Simulation summary

| crystal | symmetry | method | mass density [g cm⁻³] | mean NN distance [angstrom] | length of lattice vector a [angstrom] | c [angstrom] | average distance from K to its 10 nearest neighbors [angstrom] |
|---|---|---|---|---|---|---|---|
| K₂ZnSiTe₄ | I4̄2m, tetragonal | hybrid DFT (HSE06) | 4.356 | 2.792 | 8.638 | 6.968 | 3.646 |